trigonal AsBiK2Rb4 (space group P3m1) by r2SCAN meta-GGA → energy of mixing from K6AsBi and Rb6AsBi in the P-6m2 structure 12.41 meV/atom